Simulation summary

When ordered Hf2.5Ti1.5Zn (Amm2, #38) is calculated with PET-MAD-S 1.6 (machine-learned potential), the energy of formation is -0.05 eV/atom.